DFT results

CuBaSi in P6₃/mmc | DFT-r2SCAN | shear modulus: 23 GPa | Young's modulus: 61 GPa
Cd₂MgSe₂S in Cmc2₁ | DFT-r2SCAN | shear modulus: 16 GPa | Young's modulus: 45 GPa
AlBe₂AgTe₄ in I4̄ | r²SCAN+rVV10 | shear modulus: 27 GPa | Young's modulus: 71 GPa
BaK in R3̄m | DFT-r2SCAN | shear modulus: 2 GPa | Young's modulus: 6 GPa
PtTi₃C₂ in P6₃/mmc | DFT-r2SCAN | shear modulus: 98 GPa | Young's modulus: 256 GPa
Pd₉Ce₂Sb₃ in Cmcm | DFT-r2SCAN | shear modulus: 34 GPa | Young's modulus: 93 GPa
Rh₂Mn₅ in C2/m | DFT-r2SCAN | shear modulus: 79 GPa | Young's modulus: 196 GPa
Ga₂Mg₄Y in Cmmm | DFT-r2SCAN | shear modulus: 33 GPa | Young's modulus: 83 GPa
ZnZr₄C₂ in Cmcm | DFT-r2SCAN | shear modulus: 95 GPa | Young's modulus: 237 GPa
Al₃Ni₄Li in P4/mmm | DFT-r2SCAN | shear modulus: 69 GPa | Young's modulus: 176 GPa
NiGeTeO6 in P42nm | r²SCAN+U | shear modulus: 113 GPa | Young's modulus: 287 GPa
AgCuTi₄ in P4/mmm | DFT-r2SCAN | shear modulus: 53 GPa | Young's modulus: 140 GPa